{"formula": "HfCoP", "sg": "F-43m", "xc": "DFT (r2SCAN)", "net magnetic moment [μB/atom]": 0.00}